DFT results

Formula; System; Functional; Remark; Initial-state In 1s binding-energy shift (relative to its element's mean in the defect-free film) [eV]; Initial-state In 1s binding-energy shift (relative to the same atom without the defect) [eV]
amorphous indium gallium oxide with an atomic In:Ga ratio of 2:1; "In atom (bonded to 5 O and 1 H; to 6 O without the defect; 2.20 Å from the defect) at an O vacancy holding one H (charge -1; as H on metal; the missing O was bonded to 1 In and 2 Ga; nearest metals Ga at 1.8 Å, Ga at 2.0 Å, In at 2.4 Å, Ga at 2.8 Å and In at 3.1 Å)"; DFT-r2SCAN; "not checked against measurements; a learned potential made the glass; it may ionize in a larger cell; metals trap two of the electrons, and in HSE06 such forms are almost never as stable as charge +1; without the cell's charged background, about 0.2 eV higher per unit of positive charge; with the core hole its sign may differ"; 0.15; -0.21
amorphous indium zinc oxide with an atomic In:Zn ratio of 5:1; "In atom (bonded to 6 O; to 5 O without the defect; 2.75 Å from the defect) at interstitial H (charge +1; as a hydroxyl; nearest metals Zn at 2.4 Å, In at 2.6 Å, Zn at 2.7 Å, In at 2.7 Å and In at 2.8 Å)"; DFT-r2SCAN; "not checked against measurements; a learned potential made the glass; without the cell's charged background, about 0.2 eV higher per unit of positive charge; with the core hole its sign may differ"; 0.36; 0.06
amorphous indium zinc oxide with an atomic In:Zn ratio of 2:1; "In atom (bonded to 6 O; to 5 O without the defect; 2.76 Å from the defect) at interstitial H (charge -1; as a hydroxyl; nearest metals In at 2.6 Å, In at 2.8 Å, In at 2.8 Å, In at 2.8 Å and In at 3.2 Å)"; DFT-r2SCAN; "not checked against measurements; a learned potential made the glass; it may ionize in a larger cell; metals trap two of the electrons, and in HSE06 such forms are almost never as stable as charge +1; includes a lasting rearrangement of the glass; without the cell's charged background, about 0.2 eV higher per unit of positive charge; with the core hole its sign may differ"; -0.07; -0.10
amorphous mixed oxide of indium, gallium and zinc in the atomic proportions 3:2:1; "In atom (bonded to 6 O; to 5 O without the defect; 2.60 Å from the defect) at interstitial H (charge +1; as a hydroxyl; nearest metals In at 2.6 Å, In at 2.7 Å, In at 2.7 Å, Ga at 2.8 Å and In at 3.0 Å)"; DFT-r2SCAN; "not checked against measurements; a learned potential made the glass; without the cell's charged background, about 0.2 eV higher per unit of positive charge; with the core hole its sign may differ"; 0.00; 0.04